Computed values

According to r2SCAN on HSE06 geometries, the Zn–Zn complex ($\mathrm{Zn_{Sn}}$–$\mathrm{Zn_{Sn}}$) in cassiterite (SnO$_{2}$) (charge -3, spin 1/2, about Cs symmetry, nucleus: Sn with 6 O at 2.05 to 2.07 Å, 4.81 Å from the atom with the most spin, mean of 2 alike) (remark: the isotropic part lacks core polarization) has an isotropic ¹¹⁹Sn hyperfine coupling constant A$_{iso}$ of 14.5 MHz and an axial component b of the tin-119 hyperfine tensor (A∥ = A$_{iso}$ + 2b) of -0.76 MHz.